Calculated properties

| compound | symmetry | case | theory | result |
|---|---|---|---|---|
| MnLaC₂ | P4₁, #76 | - | DFT-r2SCAN | net magnetic moment 0.6 μB per atom |
| V₃MgN | Pm3̄m, #221 | - | DFT-PBEsol | density of states within about 0.2 eV of the Fermi level 1.451 states/eV per atom; spin polarisation near the Fermi level -0.76 %; shear modulus (Hill average) 48.53 GPa; Young's modulus (Hill average) 134.2 GPa; elastic constant C11 250.5 GPa; elastic constant C12 161.3 GPa |
| Zn₃Se₂Te | I4̄m2, #119 | under uniaxial strain of +2% in the [100] direction | DFT-HSE06 | calculated band gap 2.0 eV |
| InAsO₄ (indium orthoarsenate) | C222₁, #20 | - | DFT-r2SCAN | shear modulus (Hill average) 10.78 GPa; Young's modulus (Hill average) 27.25 GPa; Poisson's ratio (Hill average) 0.264; longitudinal speed of sound in a polycrystal 2.646 km/s; transverse speed of sound in a polycrystal 1.498 km/s |
| InGa4AlN6 | P3 | -1% uniaxial strain along [0001] | DFT-r2SCAN | median energy of the optical transitions 7.988 eV; energy relative to the unstrained cell 1.384 meV/atom; uniaxial stress, positive in tension -3.191 GPa |
| FeScC₂ | Amm2, #38 | +1.6% equibiaxial strain in (001) | DFT-HSE06 | net magnetic moment 0.5 μB per atom |
| C₁₀Br₈N₂ | P2₁/c, #14 | P = 2 GPa | DFT (LDA) | volume 17 Å³ per atom |
| Cd₃S₂Se | P6₃mc, #186 | P = 2 GPa | DFT-PBEsol | median energy of the optical transitions 5.170 eV |
| Pd₇Ge₃Si | P6̄m2, #187 | - | DFT-PBEsol | formation energy -0.4 eV per atom |
| Sc₃SiS₂ | Immm, #71 | +1% equibiaxial strain in (001) | mBEEF | density of states within about 0.2 eV of the Fermi level 0.294 states/eV per atom |
| BiIn₂YTe₄ | P2/m, #10 | - | PET-OMat-S (machine-learned potential) | shear modulus (Hill average) 16.33 GPa; Young's modulus (Hill average) 40.84 GPa; Poisson's ratio (Hill average) 0.251; longitudinal speed of sound in a polycrystal 2.815 km/s; transverse speed of sound in a polycrystal 1.624 km/s; elastic Debye temperature 164.4 K |
| In3Al5P6As2 | R3m | on the lattice of In3Ga5P6As2 | DFT-r2SCAN | calculated band gap 0.9 eV |